Computed values

compound & symmetry & system & method & remark & result \\
\hline
chalcopyrite SnMgAs₂ & I4̄2d & - & r2SCAN+rVV10 & - & E_f -0.40 eV atom⁻¹ \\
In₂Ag₂Se₃S & C2 & lithium interstitial & a hydrogen-like model (on r2SCAN+rVV10's band mass) & a hydrogen-like estimate & donor ionization energy 0.01 eV; deepest defect level measured from the nearest band edge 0.01 eV \\
Mo₅C₂ & C2/c & (311̄) slab & DFT-r2SCAN & - & work function φ 3.71 eV \\
Ti12ON2 & P312 & - & DFT-r2SCAN & - & net spin moment 0.00 μ_B/atom \\
MgN₂O₆ & Pa3̄ & - & DFT-r2SCAN & - & depth of the in-gap state of the self-trapped hole 2.07 eV; STH binding energy 0.971 eV \\
Bi₃Y₁₂SbO₂₈ & C2/m & - & DD-r2SCANH with spin-orbit coupling & - & theoretical VBM–CBM gap 4.19 eV \\
Y₅Si₄ & P4₁2₁2 & - & DFT-r2SCAN & - & modulus of rigidity (G) 43 GPa; modulus of elasticity in tension 109 GPa \\
In₅PtY & P4/mmm & - & DFT-r2SCAN & - & E_f -0.55 eV atom⁻¹ \\
Cu₇Ni₄Li & P4mm & (001) slab, slab: large & DFT-r2SCAN & - & E_ads of OOH (r2SCAN) 2.18 eV \\
Co2Al9 & P21/c & - & DFT-r2SCAN & - & theoretical VBM–CBM gap 0.00 eV \\
Ga₄Bi₂O₉ & Pbam & - & an optimally tuned hybrid (PBE-based, with a spin-orbit correction) & - & theoretical energy difference ΔEg between the smallest direct and fundamental band gaps using the optimally tuned (OT) hybrid 0.06 eV \\
MnGa2I8 & C2/m & - & r2SCAN+U+rVV10 & - & theoretical VBM–CBM gap 2.11 eV \\
Y₂CaTe₃ & P3̄m1 & (101̄3) slab & r2SCAN+rVV10 & perhaps lowered by a distortion & surface energy γ 0.66 J m-2 \\
Ti₃PbO₇ & P2₁/m & - & r2SCAN (on a learned potential's structures, which DFT didn't relax again where its forces were small, with any size correction from that potential's own relaxations) & - & interstitial Cu migration barrier along the lowest-energy path 0.729 eV \\
Ba₂GeN & P2₁/c & - & r2SCAN+rVV10 & - & weighted surface energy γ̄ (Wulff shape) 0.59 J m-2; largest {hkl} Wulff area fraction 21 %; equilibrium crystal shape (ECS) flatness 1.054; crystal elongation from the Wulff construction 1.08; equilibrium morphology sphericity 0.94; formation energy of a 5-nanometer particle -0.563 eV atom⁻¹ \\
Tl₂Hf₅C₃ & R3̄m & - & DFT-r2SCAN & - & ρ_calc 13.30 g/cc; ΔE vs. competing phases -1 meV/atom; cohesive energy 6.69 eV atom⁻¹; density of states at the Fermi energy 0.24 per eV per atom \\